{"compound": "Sr₂PdAu₅Ga₂", "space_group": "P4mm, tetragonal", "method": "r²SCAN", "density of states N(E) averaged over approximately EF ± 0.4 eV [states/eV per atom]": 0.346}
{"compound": "Mg₄La₅Ag", "space_group": "P4/mmm, tetragonal", "system": "In at the Ag position, 1 in 4", "method": "HSE06", "density of states N(E) averaged over approximately EF ± 0.4 eV [states/eV per atom]": 0.868}
{"compound": "Sc3Ir2NiSn3", "space_group": "P-62m", "system": "In substituting for Sn, 16.7% In", "method": "v2-sregTM", "density of states N(E) averaged over approximately EF ± 0.4 eV [states/eV per atom]": 0.412}
{"compound": "Zr₆Sn₂O", "space_group": "P4/mnc, tetragonal", "system": "neutral Sn vacancy defect, 36-atom cell", "method": "BEEF-vdW", "density of states N(E) averaged over approximately EF ± 0.4 eV [states/eV per atom]": 0.835}
{"compound": "PtPd₂Al", "space_group": "I4/mcm, tetragonal", "method": "PBEsol", "density of states N(E) averaged over approximately EF ± 0.4 eV [states/eV per atom]": 0.587}
{"compound": "Y4AlSe2", "space_group": "P21/m", "system": "neutral Y vacancy (next to 2 Al and 2 Se), 28-atom cell", "method": "PBEsol", "remark": "doubtful: it relaxed to a cell whose proportions differ from the given one's by over 8%", "density of states N(E) averaged over approximately EF ± 0.4 eV [states/eV per atom]": 0.702}
{"compound": "HfTiZr4Ga4", "space_group": "P4/m", "method": "LDA", "density of states N(E) averaged over approximately EF ± 0.4 eV [states/eV per atom]": 1.065, "spin polarisation in the vicinity of the Fermi level [%]": -0.58, "largest atomic spin magnetic moment [Bohr magnetons]": 0.712}
{"compound": "Sn₃Ge₇Si₂", "space_group": "C2, monoclinic", "system": "neutral Ge vacancy defect (site 6 of 6), 36-atom cell", "method": "TM", "density of states N(E) averaged over approximately EF ± 0.4 eV [states/eV per atom]": 0.199}
{"compound": "ZrBi", "space_group": "P4/nmm, tetragonal", "method": "PBEsol", "density of states N(E) averaged over approximately EF ± 0.4 eV [states/eV per atom]": 0.592}
{"compound": "ZrTiZn₄", "space_group": "F4̄3m, cubic", "system": "Li at the Zn position, 1 in 16", "method": "HSE06", "density of states N(E) averaged over approximately EF ± 0.4 eV [states/eV per atom]": 0.328, "spin polarisation in the vicinity of the Fermi level [%]": 0.63, "largest atomic spin magnetic moment [Bohr magnetons]": 1.663}
{"compound": "KEuSiS₄", "space_group": "P2₁/m, monoclinic", "system": "Sb at the Si position, 1 in 4", "method": "r²SCAN", "density of states N(E) averaged over approximately EF ± 0.4 eV [states/eV per atom]": 0.397, "spin polarisation in the vicinity of the Fermi level [%]": 83.01, "cell spin magnetic moment [Bohr magnetons]": 25, "largest atomic spin magnetic moment [Bohr magnetons]": 6.192}
{"compound": "CaScPt2Ga2", "space_group": "P-3m1", "system": "Hf substituting for Sc, 1 in 6", "method": "HISS", "density of states N(E) averaged over approximately EF ± 0.4 eV [states/eV per atom]": 0.427}
{"compound": "Pb₂Ta₁₅O₃₂", "space_group": "R3̄, rhombohedral", "method": "r²SCAN", "density of states N(E) averaged over approximately EF ± 0.4 eV [states/eV per atom]": 0.146}
{"compound": "CaAg₁₁Zn", "space_group": "P1̄, triclinic", "system": "neutral Ag vacancy defect (next to 9 Ag, 2 Ca and 1 Zn), 26-atom cell", "method": "PBEsol", "density of states N(E) averaged over approximately EF ± 0.4 eV [states/eV per atom]": 0.314}
{"compound": "Ni₃In", "space_group": "P6₃/mmc, hexagonal", "system": "Pd at the In position, 1 in 6", "method": "PBEsol", "density of states N(E) averaged over approximately EF ± 0.4 eV [states/eV per atom]": 1.268, "spin polarisation in the vicinity of the Fermi level [%]": -25.02, "cell spin magnetic moment [Bohr magnetons]": 4.309, "largest atomic spin magnetic moment [Bohr magnetons]": 0.273}
{"compound": "TaMn₃", "space_group": "P3m1, trigonal", "system": "neutral Ta-on-Mn antisite (site 3 of 5), 36-atom cell", "method": "r²SCAN", "remark": "not the ground state; doubtful: the cells may be in different spin or electronic states, so their differences needn't come from the stated change", "density of states N(E) averaged over approximately EF ± 0.4 eV [states/eV per atom]": 0.829, "spin polarisation in the vicinity of the Fermi level [%]": 10.15, "cell spin magnetic moment [Bohr magnetons]": 37.23}